Computed values

Task: estimate the GGA-PBEsol result for Sc3Rh2In3 (P-62m).
Answer: bulk modulus K 103 GPa

Q: What does PET-OMAD-S (machine-learned potential) give for Ga3 In1 P2 Sb2 (C2, monoclinic)?
A: The bulk modulus K is 59 GPa.